First-principles data

According to LAK on r²SCAN geometries, an O atom (bonded to 2 Ga and 1 Zn; 2.65 Å from the defect) at interstitial H (charge -1; as a hydroxyl; nearest metals Zn at 2.5 Å, Ga at 2.5 Å, Zn at 2.6 Å, Ga at 2.8 Å and Ga at 3.0 Å) in amorphous Ga-Zn oxide (Ga:Zn = 5:1) (remark: such values missed their lab check; a learned potential made the glass; metals trap two of the electrons) has a ¹⁷O quadrupole coupling C_Q (eQV_zz/h) of 5.20 MHz.